polar Pca2_1 Hf0.5Zr0.5O2(001) slab between the Ti faces of two TiN(111) electrodes shorted together, 8 cation planes thick, ordered alloy, rock-salt TiN strained to fit the film, abrupt single-domain model, polarization counted from cubic fluorite, with Y in place of all the outermost cations and 1/2 O removed for each outermost cation at its top interface, polarized toward the top interface by r²SCAN+rVV10 (remark: not checked against measurements) -> through-thickness electric field in the film (positive along P, negative against it) -1.8 MV/cm
orthorhombic (Pca2_1) HfO2(001) ferroelectric capacitor with W(110) electrodes at zero bias, 8 cation planes thick, bcc W strained to fit the film, abrupt single-domain model, polarization counted from cubic fluorite, with 1/2 O removed for each outermost cation at its top interface, polarized toward the top interface by r²SCAN+rVV10 (remark: not checked against measurements) -> through-thickness electric field in the film (positive along P, negative against it) -1.4 MV/cm